DFT results

Formula; Space group; Case; Method; Density of states within about 0.4 eV of the Fermi level [states/eV per atom]
orthorhombic Mg5Rh2Pt; Pbam; Co dopant on a Pt site (Co_Pt), 1 in 4; optPBE-vdW; 0.438
VMoIr6; P-6m2; neutral Ir vacancy (site 2 of 2), 24-atom cell; r2SCAN+SOC; 0.555
tetragonal Ti4Ga5Sn; P4/m; Ge dopant on a Ga site (Ge_Ga) (next to 5 Ga, 1 Sn and 6 Ti), 1 in 15; r2SCAN; 0.484
monoclinic V2W2B3C; Cm; -; PBEsol; 0.464
La2Ir3RhGe4; P-4m2; neutral H interstitial, 30-atom cell; r2SCAN+SOC; 0.488
rhombohedral AuCu2Sn3; R-3c; neutral vacant Sn site (Va_Sn), 24-atom cell; PBEsol; 0.364
cubic YRhSb; F-43m; -; vdW-DF2; 0.952
trigonal PtSSe; P-3m1; Ga dopant on a Pt site (Ga_Pt), 1 in 8; r2SCAN+D3(BJ); 0.191
ZrNi8Zn3; P3m1; Cd substituting for Zn (next to 12 Ni, 1 Zn and 3 Zr), 1 in 9; PBEsol; 1.005
TiRhPdCu; Pmmm; Zr substituting for Ti, 1 in 8; r2SCAN+SOC; 0.373
La2RhSi3; P6/mmm; -; r2SCAN; 0.429
LaPt2Zn2; I4/mmm; -; optB88-vdW; 0.445
triclinic SnAsTe3; P-1; -; SOGGA; 0.379
CaPt2O4; P42/mmc; Cu substituting for Pt, 1 in 8; r2SCAN; 0.589
triclinic HfZrSeTe3; P1; -; optB88-vdW; 0.230
Fe3C-type Pt3Si; -; Au dopant on a Pt site (Au_Pt) (10-fold site), 4.17% Au; HSE06; 0.228